{"compound": "monoclinic Cd12Se9TeS2", "space_group": "Cm, #8", "method": "DFT (LDA)", "remark": "doubtful: it includes the strain energy of another functional's geometry", "ΔE_mix vs. Cm Cd4Se3Te and Cm Cd4Se3S [meV atom⁻¹]": -2.874}